First-principles data

Calculations on Ag<sub>3</sub>AuZn<sub>2</sub> in #12 with r2SCAN yield an Im ε<sub>inter</sub> at ħω = 3 eV of 4.2 and an Im ε<sub>inter</sub> at ħω = 5 eV of 3.9.
With r2SCAN, we obtain for MgIrGa in #107 a λ<sub>dip</sub> (reflectance) of 460 nm and a R<sub>min</sub> at the reflectivity dip of 44 %.
Calculations on Sc<sub>6</sub>PdAs<sub>2</sub>Se<sub>3</sub> in #12 with r2SCAN yield an arsenic electric field gradient (V<sub>zz</sub>) of -0.54 ×10²¹ V/m², a (V<sub>xx</sub> − V<sub>yy</sub>)/V<sub>zz</sub> at the As site of 0.95, a size of the As NMR quadrupolar coupling C<sub>Q</sub> of 4.04 MHz and a highest NQR transition frequency for As of 2.30 MHz.
Calculations on C<sub>14</sub>H<sub>10</sub>ClN<sub>3</sub>Pd in #15 with r²SCAN+rVV10 yield an energy spacing of the two uppermost valence bands of 0.15 eV.